Calculated properties

reaction Si(CH3)(OC(CH3)(CHC(CH3)(O)))* → acac* + SiCH3* on Ir(111), acac: acetylacetonate / harmonic transition-state theory on RPBE//rev-vdW-DF2 / base-10 logarithm of the forward reaction rate constant in s⁻¹ at 200 °C 6.8 / base-10 logarithm of the forward reaction rate constant in s⁻¹ at 300 °C 7.9 / base-10 logarithm of the forward reaction rate constant in s⁻¹ at 400 °C 8.6 / 300 °C reverse rate constant per site at unit coverages, log10(k/s⁻¹) 7.9
Al(CH₃)F* dissociation to Al(CH₃)* + F* at the (0001) surface of ruthenium / harmonic transition-state theory on rev-vdW-DF2 (remark: this method missed its lab check on barriers) / base-10 logarithm of the forward reaction rate constant in s⁻¹ at 200 °C 2.1 / base-10 logarithm of the forward reaction rate constant in s⁻¹ at 300 °C 4.1 / base-10 logarithm of the forward reaction rate constant in s⁻¹ at 400 °C 5.5 / 300 °C reverse rate constant per site at unit coverages, log10(k/s⁻¹) 11.6
reaction SiN(C(CH3)(NCH(CH3)2))(CH(CH3)2)* → iPr-amd* + Si* on Si-terminated NiSi2(111), iPr-amd: N,N'-diisopropylacetamidinate / harmonic transition-state theory on r2SCAN+rVV10//rev-vdW-DF2 (remark: the same calculation in rev-vdW-DF2 missed its lab check on barriers) / base-10 logarithm of the forward reaction rate constant in s⁻¹ at 200 °C 1.9 / base-10 logarithm of the forward reaction rate constant in s⁻¹ at 300 °C 4.0 / base-10 logarithm of the forward reaction rate constant in s⁻¹ at 400 °C 5.4 / 300 °C reverse rate constant per site at unit coverages, log10(k/s⁻¹) 1.9
reaction PhMe* → cyclo[C(CH2)CHCHCHCHCH]* + H* on Mo(110) / harmonic transition-state theory on optB88-vdW//rev-vdW-DF2 (remark: the same calculation in rev-vdW-DF2 missed its lab check on barriers) / base-10 logarithm of the forward reaction rate constant in s⁻¹ at 200 °C 10.9 / base-10 logarithm of the forward reaction rate constant in s⁻¹ at 300 °C 11.3 / base-10 logarithm of the forward reaction rate constant in s⁻¹ at 400 °C 11.5 / 300 °C reverse rate constant per site at unit coverages, log10(k/s⁻¹) 4.8 / log10 of the probability of reaction per surface impingement from the gas at 300 °C 0.0